DFT results

amorphous Si3N4 with 4.3 NH2 and 4.3 NH per nm², reaction [C2H3O2]* + MoCl5 → Cl* + [C2H3O2]MoCl4 at a full inhibitor layer of acetic acid (bound by AcOH + NH2* → C2H3O2* + NH3; 4.3 per nm²), less one molecule per cell,, 1.16 nm² cell | r2SCAN+rVV10 (remark: one patch of a glass that a learned potential made; the slab has a lower form) | Mo–O distance between the reacting atoms in the transition state 2.12 angstrom | Cl–Si distance between the reacting atoms in the transition state 2.72 angstrom | Mo–Cl distance between the reacting atoms in the transition state 2.33 angstrom | O–Si distance between the reacting atoms in the transition state 2.39 angstrom
amorphous Al2O3 with 7.2 OH per nm², reaction Mo(MeCp)(CO)2(NO) → Mo(MeCp)(CO)(NO)* + CO (Mo(MeCp)(CO)2(NO) = dicarbonyl(methylcyclopentadienyl)(nitrosyl)molybdenum) at a full inhibitor layer of (dimethylamino)trimethylsilane (bound by SiMe3(NMe2) + H* → SiC3H9* + C2H7N; 2.7 per nm²), 1.11 nm² cell | r2SCAN+rVV10 (remark: an unconfirmed saddle; one patch of a glass that a learned potential made; the slab has a lower form) | Mo–O distance between the reacting atoms in the transition state 2.51 angstrom | Mo–C distance between the reacting atoms in the transition state 3.01 angstrom
amorphous SiO2 with 4.1 OH per nm², reaction [C2H3O2]* + MoO2Cl2 → Cl* + [C2H3O2]MoO2Cl at a full inhibitor layer of acetic acid (bound by AcOH + OH* → C2H3O2* + H2O; 3.4 per nm²), less one molecule per cell,, 1.45 nm² cell | r2SCAN+rVV10 (remark: one patch of a glass that a learned potential made; the slab has a lower form) | Mo–O distance between the reacting atoms in the transition state 3.48 angstrom | Cl–Si distance between the reacting atoms in the transition state 2.19 angstrom | Mo–Cl distance between the reacting atoms in the transition state 2.80 angstrom | O–Si distance between the reacting atoms in the transition state 2.03 angstrom
bare molybdenum(110), reaction [C5H7O2]* + Mo(MeCp)(CO)2(NO) → [C5H7O2]Mo(MeCp)(CO)(NO)* + CO (Mo(MeCp)(CO)2(NO) = dicarbonyl(methylcyclopentadienyl)(nitrosyl)molybdenum) at a full inhibitor layer of acetylacetone (enol) (bound by Hacac → C5H7O2* + ½ H2; 3.3 per nm²), in-plane cell area 1.54 nm² | r2SCAN+rVV10 (remark: an unconfirmed saddle) | Mo–O distance between the reacting atoms in the transition state 2.42 angstrom | Mo–C distance between the reacting atoms in the transition state 2.42 angstrom